[r2SCAN] Zr2Os3Zn (space group P63/mmc), (11-20) surface: surface energy γ = 2.26 J m-2
[r2SCAN] technetium mononitride (TcN) (space group Pm3̄m, cubic), (310) face: surface energy γ = 1.90 J m-2
[r2SCAN] Tl2WO6 (space group P321), (10-11) surface (remark: may be polar): surface energy γ = 0.85 J m-2
[r²SCAN+rVV10] V₃Tc₃MnRu(110) (space group P4mm, tetragonal): surface energy γ = 3.26 J m-2
[r²SCAN+rVV10] Y₂Rh₃AuHg₂(113) (space group P4̄m2, tetragonal): surface energy γ = 1.48 J m-2
[r2SCAN] chalcopyrite magnesium silicon arsenide(110): surface energy γ = 0.73 J m-2
[r²SCAN+rVV10] ZnMnSn2N4 (space group I-4), (123) surface: surface energy γ = 1.54 J m-2
[r²SCAN+rVV10] Ge₃Te₂Se(101̄0) (space group P3̄m1, trigonal): surface energy γ = 0.40 J m-2
[r2SCAN] BaB₆O(001) (space group P4/mmm, tetragonal): surface energy γ = 1.52 J m-2
[r2SCAN] Ti3Sn (space group Pm-3n), (310) surface: surface energy γ = 1.78 J m-2
[r2SCAN] ScPtAl(103) (space group I4mm, tetragonal): surface energy γ = 1.33 J m-2
[r²SCAN+rVV10] LiGaO2 (space group I-42d), (112) surface: surface energy γ = 1.76 J m-2
[r²SCAN+rVV10] Li₅Cd₂In₂Bi₅(712̄) (space group C2/m, monoclinic): surface energy γ = 0.41 J m-2
[r2SCAN] Ti₃W₂B₄C₃(202̄3) (space group P6̄m2, hexagonal): surface energy γ = 3.41 J m-2
[r2SCAN] cubic ZrO2 (space group Fm-3m), (110) surface (remark: perhaps lowered by a distortion): surface energy γ = 1.33 J m-2 [experiment: ZrO2 (monoclinic, P21/c): mean surface energy 1.9 J/m² (surface enthalpy, derived from experimental data)]
[r²SCAN+U] ZnMn₄O₅(101̄1) (space group P6₃mc, hexagonal) (remark: may be polar): surface energy γ = 1.14 J m-2
[r2SCAN] V2Fe4BeSi (space group R-3m), (11-23) surface, no spin: surface energy γ = 3.74 J m-2
[r²SCAN+rVV10] MgZnScAlS₅(001) (space group Pm, monoclinic): surface energy γ = 0.13 J m-2
[r²SCAN+rVV10] NbMn2 (space group I4/mmm), (101) surface: surface energy γ = 2.40 J m-2
[r2SCAN] Ti₄MnGaAl₂(101) (space group P4/mmm, tetragonal): surface energy γ = 1.95 J m-2
[r2SCAN] Mg₂Fe₆Ni₆As₇(202̄1) (space group P6̄, hexagonal): surface energy γ = 1.04 J m-2
[r2SCAN] MnPdPt(201) (space group Pm, monoclinic): surface energy γ = 1.88 J m-2
[r2SCAN] yttrium oxycyanamide (Y₂O₂(CN₂)) (space group Immm, orthorhombic), (103) face: surface energy γ = 0.82 J m-2
[r²SCAN+rVV10] CoMn2Br6 (space group Pnnm), (103) surface: surface energy γ = 0.31 J m-2